Computed values

tin on the Ru sublattice at the Σ3 (112)[1-10] symmetric tilt grain boundary in RuAl with the CsCl structure, solute coverage 1.15 atoms/nm² / r²SCAN (remark: not checked against measurements) / minimum E_seg with respect to an equivalent bulk RuAl site (negative if bound) -0.60 eV